Calculated properties

[HSE06 on r2SCAN geometries] a-InGaZnO4, O atom (bonded to 2 Ga and 1 Zn at 1.85 to 1.95 Å) (the higher in coupling of 2 such), defect-free, quenched sample 8 (remark: such values missed their lab check; a learned potential made the glass): quadrupole coupling C_Q of ¹⁷O = 5.00 MHz
[DFT (r2SCAN)] a-InGaZnO (In:Ga:Zn = 5:1:3), O atom (bonded to 2 In and 2 Zn; 2.63 Å from the defect) at an O vacancy (charge 0; the missing O was bonded to 4 In; nearest metals In at 1.7 Å, In at 1.9 Å, In at 2.1 Å, In at 2.6 Å and Zn at 3.2 Å) (remark: such values missed their lab check; a learned potential made the glass; it may ionize in a larger cell): quadrupole coupling C_Q of ¹⁷O = 1.43 MHz, field-gradient asymmetry η = 0.80
[HSE06 on r2SCAN geometries] amorphous In-Ga-Zn oxide (In:Ga:Zn = 1:1:2), O atom (of a hydroxyl; neighbours In at 2.12 Å (which has 5 O), In at 2.17 Å (5 O); H at 0.981 Å; 0.98 Å from the defect) at interstitial H (charge -1; as a hydroxyl; nearest metals In at 2.5 Å, In at 2.6 Å, In at 2.8 Å, Zn at 2.8 Å and Ga at 3.0 Å) (remark: such values missed their lab check; a learned potential made the glass; metals trap two of the electrons, and in HSE06 such forms are almost never as stable as charge +1; includes a lasting rearrangement of the glass): quadrupole coupling C_Q of ¹⁷O = 6.27 MHz, field-gradient asymmetry η = 0.65
[LAK on r2SCAN geometries] a-InGaZnO (In:Ga:Zn = 3:1:2), O atom (bonded to 3 In and 1 Zn; 3.82 Å from the defect) at an O vacancy holding one H (charge +1; as H on metal; the missing O was bonded to 3 In and 1 Zn; nearest metals Zn at 1.8 Å, In at 2.1 Å, In at 2.5 Å, In at 2.6 Å and Zn at 3.6 Å) (remark: such values missed their lab check; a learned potential made the glass): quadrupole coupling C_Q of ¹⁷O = 1.60 MHz